Simulation summary

At the r2SCAN+rVV10 level, the removal of one surface atom as RuO4(g) on initially bare Ru(0001), after adsorbing 7.9 O per nm² (0.76 nm² cell) (remark: not checked against measurements; an upper bound) shows a minimum removal energy over the sites sampled, any ligands coming from the surface of 10.18 eV. At the PBEsol on HSE06 geometries level, the mean line of the regular Ga atoms inside the amorphous In3GaZn2O8 in a stack of bilayer of a-HfO2 on top of a-In3GaZn2O8 (remark: one small model of the interface) shows a σ of the initial-state Ga 2p core-level shifts over atoms of 0.10 eV. At the HSE06 on r2SCAN geometries level, a Ga atom (bonded to 4 O; 3.65 Å from the defect) at interstitial H (charge +1; as a hydroxyl; nearest metals Ga at 2.4 Å, Zn at 2.5 Å, Zn at 2.6 Å, In at 2.9 Å and Zn at 2.9 Å) in amorphous InGaZnO4 quenched at 270 K/ps (remark: such values missed their lab check; a learned potential made the glass; includes a lasting rearrangement of the glass) shows a ⁷¹Ga quadrupole coupling C_Q (eQV_zz/h) of 23.0 MHz. At the DFT (r2SCAN) level, Sc on Hf's site in monoclinic HfO2 (P21/c) (charge -1) (remark: such values missed their lab check) shows a mean initial-state O 1s binding energy shift of 2 atoms at 2.1 Å from the defect centre, relative to the pristine crystal of -0.48 eV, a mean initial-state O 1s binding energy shift of 3 atoms at 2.2 Å from the defect centre, relative to the pristine crystal of -0.44 eV, an initial-state ΔEB(O 1s), defective minus perfect crystal, for a single atom 2.3 Å from the defect centre (lower signed value of 2 site types there) of -0.44 eV, an initial-state ΔEB(O 1s) w.r.t. perfect crystal (one atom at r = 2.3 Å from defect center, higher-valued of 2 site types at this r) of -0.36 eV and an O 1s initial-state CLS (binding-energy scale, perfect-crystal reference) of one atom at a distance of 3.6 Å from the defect centre of -0.22 eV. According to PBEsol ΔSCF on r2SCAN+rVV10 geometries, a surface Si atom (bonded to 4 Ni and Si, and to O of the adsorbate; 0.1 Å above the adsorbate-free surface's top heavy atom; one of 2 alike) beside intact adsorbed Mo(CO)6 on clean NiSi(010) (Pnma setting, b the shortest axis) (surface concentration Γ = 0.89 nm⁻²) (remark: its lab check passed, but had no case like this; the thin slab distorts; the surface is metastable, as it has a lower form; at best metastable, as a reacted form is lower; a bond of the surface opens) has a Si 2p3/2 core-level binding energy (CLBE, Fermi-level reference, aligned to one measured peak) of 99.98 eV and a Si 2p3/2 BE shift from the substrate signal of 0.21 eV. At the scalar-relativistic CCSD(T) level, an isolated neutral C–Cd atom pair (lowest-lying state found, measured from the free-atom dissociation limit) (remark: not checked against measurements) shows an interatomic potential energy U(r) at r = 0.45 Å of 822.1 eV, an interatomic potential energy U(r) at r = 0.5 Å of 616.9 eV, an interatomic potential energy U(r) at r = 0.6 Å of 346.8 eV, an interatomic potential energy U(r) at r = 0.7 Å of 197.6 eV, an interatomic potential energy U(r) at r = 0.8 Å of 116.7 eV and an interatomic potential energy U(r) at r = 0.9 Å of 71.69 eV. At the RPBE level, B2 nickel monoaluminide (remark: not checked against measurements) shows a square of the Drude plasma energy, (ħω_p)² of 48.7 eV². At the detailed balance with unit sticking on optB88-vdW//rev-vdW-DF2 level, cyclo[C(CH2CH3)CH2CH2CH2CH] adsorbed on Ir(211) (remark: the same calculation in rev-vdW-DF2 missed its lab check on binding energies) shows a log10 k_des(200 °C) in s⁻¹ of -6.5, a log10 k_des(300 °C) in s⁻¹ of -2.2 and a log10 k_des(400 °C) in s⁻¹ of 0.8. According to rev-vdW-DF2//r2SCAN+rVV10, the reaction Ni(OCH3)* + Cl* + CH3OH(g) → Ni(OCH3)2* + HCl(g) at a top Ni atom (originally bonded to 5 Cl) on (10-14) NiCl2 surface (periodic surface cell, 1.44 nm² in area) (remark: not checked against measurements; its electronic state is in doubt) has an energy of reaction for ligand uptake of 0.51 eV. According to B2GP-PLYP-D3(BJ)//ωB97X-D3(BJ), the gas-phase dissociation Ga(OEt)2 → Ga(OEt) + OEt (remark: not checked against measurements; a structure keeps a stray imaginary mode) has a bond dissociation energy D_0 of 1.58 eV. At the HISS level, an O vacancy near the interface of Al2O3 on GaN(0001) (0.8 Å into the amorphous Al2O3 from interface 1, the Ga face, (0001), of GaN against Al2O3, at a site bonded to 2 Al + 1 Ga, Fermi level at the VBM of GaN, against O2 molecules) (remark: one site in one model; a lower structure may be missing; not checked against measurements) shows a formation energy (q = +2) of 0.67 eV. At the DFT (r2SCAN) level, an O atom (bonded to 3 In and 1 Zn; 2.62 Å from the defect) at interstitial H (charge -1; as H on metal; nearest metals Zn at 1.6 Å, Zn at 1.8 Å, In at 2.6 Å, In at 2.8 Å and Zn at 3.2 Å) in amorphous indium zinc oxide with an atomic In:Zn ratio of 1:1 (remark: not checked against measurements; a learned potential made the glass; usually not the lowest form at this charge; includes a lasting rearrangement of the glass; without the cell's charged background, about 0.2 eV higher per unit of positive charge; with the core hole its sign may differ) shows an initial-state O 1s core-level binding energy shift relative to the O average in the defect-free film of 0.07 eV and an initial-state ΔBE(O 1s) vs. the same atom without the defect of 0.07 eV.